When monoclinic In₃Ga₃TeSe₅ (space group Pm, monoclinic) is calculated with DFT (LDA) (remark: doubtful: it includes the strain energy of another functional's geometry), the heat of formation is -0.36 eV/atom.